First-principles data

HSE predicts that the (001) surface of Sr3CaMn2O8 (P4mm) (ending in O over Sr, MnO2 and Ca, from the bulk band edges) has an electron affinity of 2.2 eV. HSE predicts that a (10-11) slab of apatite-type Sr<sub>5</sub>(AsO<sub>4</sub>)<sub>3</sub>F (terminated by a half layer of O over Sr, O, a half layer of O and SrAsO, from the bulk band edges) has an electron affinity of 1.0 eV. HSE predicts that a (011) slab of orthorhombic Rb2 S4 Zn3 (Ibam, #72) (terminated by ZnS over Rb, from the bulk band edges) has an electron affinity of 2.2 eV. r²SCAN gives a (001) slab of orthorhombic Ge1 In2 S4 (Pnma, #62) (terminated by S over S, from the bulk band edges) an electron affinity of 5.0 eV. r2SCAN+U gives a (100) slab of double perovskite Ba<sub>2</sub>MnMoO<sub>6</sub> (terminated by O over 2 Ba, from the bulk band edges) an electron affinity of 1.6 eV. r²SCAN gives a (001) slab of orthorhombic Ga1 Se8 Ti2 V2 (Imm2, #44) (terminated by 2 Se over 2 Se and 2 V, from the bulk band edges) an electron affinity of 5.3 eV. HSE predicts that a (100) slab of tetragonal zircon BiVO<sub>4</sub> (terminated by O over BiVO<sub>2</sub>, from the bulk band edges) has an electron affinity of 4.4 eV. r2SCAN+U+rVV10 gives a (10-14) slab of BiI3-type FeCl<sub>3</sub> (terminated by Cl over FeCl<sub>2</sub>, from the bulk band edges) an electron affinity of 6.0 eV. r2SCAN+U predicts that a (001) slab of monoclinic Mn1 O3 Se1 (P2<sub>1</sub>/c, #14) (terminated by MnO over O, from the bulk band edges) has an electron affinity of 2.2 eV. HSE gives the (100) surface of Nb2Pd3S8 (Pbam) (ending in S over Pd, S, S, Nb and S, from the bulk band edges) an electron affinity of 4.8 eV. HSE gives a (105) slab of tetragonal As2 Ba2 O2 Zn3 (I4/mmm, #139) (terminated by a half layer of O over Zn, from the bulk band edges) an electron affinity of 2.7 eV. r²SCAN predicts that a (11-23) slab of huntite-type YGa<sub>3</sub>(BO<sub>3</sub>)<sub>4</sub> (terminated by O over 2 O, from the bulk band edges) has an electron affinity of 2.0 eV. r²SCAN predicts that the (110) surface of Heusler Ru2TiSn (Fm-3m) (ending in Ru2TiSn over Ru2TiSn, from the bulk band edges) has an electron affinity of 3.7 eV. r²SCAN predicts that a (310) slab of sillenite Bi<sub>12</sub>GeO<sub>20</sub> (terminated by Bi (out of Bi<sub>2</sub>O<sub>3</sub>) over a half layer of O, 3 O, a half layer of O, O, BiO<sub>3</sub> (out of Bi<sub>2</sub>O<sub>3</sub>) and BiO, from the bulk band edges) has an electron affinity of 2.4 eV. HSE predicts that the (100) surface of Sr2GaWO6 (P21/c) (ending in half a plane of Ga over O, from the bulk band edges) has an electron affinity of 2.3 eV. HSE predicts that a (11-23) slab of rhombohedral B4 Fe3 O12 Tb1 (R32, #155) (terminated by O over 3 O, from the bulk band edges) (remark: 4f levels left out) has an electron affinity of 4.2 eV. HSE predicts that a (010) slab of monoclinic S1 Se2 Zn3 (Cc, #9) (terminated by Zn<sub>2</sub>Se<sub>2</sub> over Zn<sub>2</sub>SeS, from the bulk band edges) has an electron affinity of 3.7 eV. HSE predicts that a (10-1) slab of monoclinic Ca5 P8 (C2/m, #12) (terminated by P over P and Ca<sub>5</sub>P<sub>4</sub>, from the bulk band edges) has an electron affinity of 2.8 eV. r2SCAN+U predicts that a (11-20) slab of rhombohedral Co1 O6 Sr3 Y1 (R-3c, #167) (terminated by 2 Sr over 2 O, from the bulk band edges) has an electron affinity of 0.5 eV. r²SCAN gives the (010) surface of Ti3Sn7O20 (Cmmm) (ending in 5 O over Ti3Sn7O10, from the bulk band edges) an electron affinity of 5.4 eV. HSE predicts that a (001) slab of tetragonal Cd1 Cu4 S8 Sn2 Zn1 (P-42m, #111) (terminated by a half layer of Cu over 2 S and CdSn, from the bulk band edges) has an electron affinity of 4.4 eV. HSE predicts that a (10-10) slab of hexagonal Ba4 Cl2 Ge3 S9 (P6<sub>3</sub>, #173) (terminated by S (out of BaS) over a half layer of Cl, Ba (out of BaS) and S, from the bulk band edges) has an electron affinity of 3.5 eV. r²SCAN gives a (001) slab of alpha-Ca(BH<sub>4</sub>)<sub>2</sub> (Fddd, #70) (terminated by 2 H over BH<sub>2</sub>, from the bulk band edges) an electron affinity of 2.4 eV. HSE predicts that a (011) slab of open-framework Si (Si24) (Cmcm, #63) (terminated by Si over Si and Si, from the bulk band edges) has an electron affinity of 3.9 eV. Experiment gives Si (cubic, Fd-3m) an electron affinity of 4.05 eV. HSE predicts that a (11-1) slab of monoclinic Ba3 I2 S4 (C2/c, #15) (terminated by I over S, from the bulk band edges) has an electron affinity of 2.0 eV. r²SCAN gives a (01-12) slab of NZP-type BaZr<sub>4</sub>(PO<sub>4</sub>)<sub>6</sub> (terminated by P over O, from the bulk band edges) an electron affinity of 2.1 eV. HSE predicts that a (10-14) slab of alpha-NaFeO2-type SrHfN<sub>2</sub> (R-3m, #166) (terminated by N over SrHf, from the bulk band edges) has an electron affinity of 2.1 eV. r²SCAN gives a (01-12) slab of rhombohedral As2 Ru3 Ti2 (R3m, #160) (terminated by Ru over 2 Ti, from the bulk band edges) an electron affinity of 3.4 eV. r²SCAN predicts that a (10-1) slab of monoclinic Ca2 N4 Ti1 Zr1 (P2/m, #10) (terminated by N over CaTi, from the bulk band edges) has an electron affinity of 3.1 eV. HSE predicts that a (001) slab of orthorhombic Ir2 Nb1 Sb2 Sc1 (Pmn2<sub>1</sub>, #31) (terminated by a half layer of Ir over Ir and NbSb, from the bulk band edges) has an electron affinity of 3.2 eV. HSE gives the (110) surface of Rb3BP2 (C2/c) (ending in RbP over Rb, from the bulk band edges) an electron affinity of 0.8 eV. r²SCAN gives the (101) surface of Ag2AlBS4 (I-4) (ending in Ag over S, from the bulk band edges) an electron affinity of 3.1 eV.